Simulation summary

DFT-HSE06 run on In₂Al₃As₃Sb₂ (I-4m2) finished: lattice parameter along the a axis = 6.039 Å, unit-cell parameter b = 6.039 Å, cell length c = 30.25 Å, density = 4.690 g/cm^3, average nearest-neighbor distance = 2.589 Å, mean interatomic distance between indium and its 4 nearest neighbouring atoms = 2.639 Å
DFT-HSE06 run on wurtzite-derived BeSiN₂, bismuth replacing beryllium (Bi_Be), 1 of 8 replaced finished: lattice parameter along the a axis = 5.074 Å, unit-cell parameter b = 5.901 Å, cell length c = 4.803 Å, average distance from the dopant site to its 4 nearest neighbors = 2.293 Å, lattice volume change on a per-atom basis = 8.557 %
r²SCAN+D3(BJ) run on HfSn₂PtSe₈ (P3m1) finished: lattice parameter along the a axis = 3.773 Å, cell length c = 24.08 Å
DFT-r2SCAN run on ScCuZrSe₄ (Imma) finished: lattice parameter along the a axis = 7.717 Å, unit-cell parameter b = 7.742 Å, cell length c = 10.91 Å